formula & case & functional & remark & Ga 2p3/2 binding energy (referenced to the vacuum level of the adsorbate-free surface, calibrated to one measured line) [eV] \\
\hline
bare (010) face of beta-Ga$_{2}$O$_{3}$ & surface Ga atom (bonded to 5 O, and to O of the adsorbate; 1.6 Å below the adsorbate-free surface's top heavy atom) beside intact adsorbed acetic acid, coverage 0.73 × 10¹⁴ cm⁻² & PBEsol ΔSCF on r2SCAN+rVV10 geometries & its lab check passed, but had no case like this; the surface is metastable, as it has a lower form; its calibration, in a metal, may not carry over; at best metastable, as a reacted form is lower; a bond of the surface opens & 1122.93 \\